Calculations on As2SeSBr2 in Pm with RPA@r2SCAN yield a formation energy referenced to the P21/m phases of AsSBr and AsSeBr of -0.288 meV/atom.